{"formula": "cadmium germanium phosphide chalcopyrite", "xc": "DFT-r2SCAN", "high-frequency dielectric constant ε∞ (r2SCAN)": 10.80, "experiment": "electronic permittivity = 9.85 (chalcopyrite)"}
{"formula": "HgCd2SeS2", "sg": "Cmc21, #36", "xc": "DFT-r2SCAN", "high-frequency dielectric constant ε∞ (r2SCAN)": 6.80}
{"formula": "chalcopyrite copper gallium telluride", "sg": "I-42d, #122", "xc": "DFT-r2SCAN", "high-frequency dielectric constant ε∞ (r2SCAN)": 11.71, "experiment": "electronic permittivity = 8 (298 K, from refractive index squared)"}
{"formula": "VAsO4", "sg": "Pbcn, #60", "xc": "DFT-r2SCAN", "high-frequency dielectric constant ε∞ (r2SCAN)": 4.53}
{"formula": "Ga4SnS7", "sg": "Pc, #7", "xc": "DFT-r2SCAN", "high-frequency dielectric constant ε∞ (r2SCAN)": 5.55}
{"formula": "AgInSnS4", "sg": "Imma", "xc": "DFT-r2SCAN", "high-frequency dielectric constant ε∞ (r2SCAN)": 7.45}
{"formula": "DyOBr", "sg": "R-3m, #166", "xc": "DFT-r2SCAN", "high-frequency dielectric constant ε∞ (r2SCAN)": 3.78}
{"formula": "wakefieldite (yttrium orthovanadate)", "xc": "DFT-r2SCAN", "high-frequency dielectric constant ε∞ (r2SCAN)": 3.96}
{"formula": "orthorhombic lanthanum rhodate", "xc": "DFT-r2SCAN", "high-frequency dielectric constant ε∞ (r2SCAN)": 9.73}
{"formula": "ordered Mg0.25Cd0.25Zn0.5Te", "sg": "I-4, #82", "xc": "DFT-r2SCAN", "high-frequency dielectric constant ε∞ (r2SCAN)": 6.92}
{"formula": "Ag2CuAsO4", "sg": "P1, #1", "xc": "DFT-r2SCAN", "high-frequency dielectric constant ε∞ (r2SCAN)": 6.28}
{"formula": "ordered Mg0.5Hg0.5Te", "sg": "I-42d, #122", "xc": "DFT-r2SCAN", "high-frequency dielectric constant ε∞ (r2SCAN)": 7.67}